Computed values

A neutral Hf self-interstitial in Hf2ZrS4Se2 [No. 156] (36-atom simulation cell, with respect to the elemental phases) was studied in MACE-MPA-0+D3(BJ) (machine-learned potential), where its E_f equals -2.47 eV. Within SCAN+rVV10, a neutral Ta-on-Al antisite in TaAl intermetallic [No. 194] (Ta-rich case, periodic cell with 36 atoms) (remark: doubtful: it includes the strain energy of another functional's geometry) is found to have an E_f of 0.37 eV. A neutral S vacancy (site 1 of 2) in Zn6S3Se2Te [No. 21] (24-atom simulation cell, with respect to the elemental phases) was studied in r²SCAN, where its E_f equals 3.96 eV. Within SevenNet-0 (machine-learned potential), a neutral Al-on-Co antisite in YCoAl5 intermetallic [No. 123] (28-atom simulation cell, with respect to the elemental phases) is found to have an E_f of 2.34 eV. Within HSE, a neutral S self-interstitial in mercury indium sulfide (HgIn2S4) [No. 141] (28-atom simulation cell, with respect to the elemental phases) (remark: doubtful: it includes the strain energy of another functional's geometry) is found to have an E_f of 1.70 eV. Within BEEF-vdW, a neutral Ti vacancy in titanium manganese oxide (TiMnO4) [No. 13] (24-atom simulation cell, with respect to the elemental phases) (remark: not the ground state; doubtful: it includes the strain energy of another functional's geometry) is found to have an E_f of 11.54 eV. A neutral Mg-on-La antisite in SrMgLaIn intermetallic [No. 216] (32-atom simulation cell, with respect to the elemental phases) was studied in GGA-PBEsol, where its E_f equals 0.63 eV. A neutral Te vacancy (8-fold site) in Sc7As2Te2 [No. 44] (33-atom simulation cell, with respect to the elemental phases) was studied in r²SCAN+SOC (remark: doubtful: it includes the strain energy of another functional's geometry), where its E_f equals 3.95 eV. A neutral Pb-on-Sn antisite (site 1 of 3) in Pb4Sn3S5Se2 [Cm] (42-atom cell, from the pure elements) was studied in GGA-PBEsol, where its E_f equals -0.17 eV. Within GGA-PBEsol, a neutral Li vacancy in lithium cadmium germanide (Li2CdGe) [No. 225] (32-atom simulation cell, with respect to the elemental phases) (remark: doubtful) is found to have an E_f of 0.97 eV. A neutral In-on-Cu antisite in Y3Cu2In3 intermetallic [No. 157] (24-atom simulation cell, with respect to the elemental phases) was studied in WC (remark: doubtful: it includes the strain energy of another functional's geometry), where its E_f equals -0.14 eV. Within LDA, a neutral Nb vacancy in NbMn2 [P63/mmc] (36-atom cell, Nb-rich) (remark: doubtful: it includes the strain energy of another functional's geometry) is found to have an E_f of 3.59 eV.